Calculated properties

At the r²SCAN level, Ti2Hf5C (space group P-3m1, no. 164) shows a calculated density of 11.00 g/cm^3, a formation energy with respect to competing phases of 43 meV per atom, a cohesive energy per atom of 6.35 eV/atom and a Fermi-level density of states of 0.76 per eV per atom.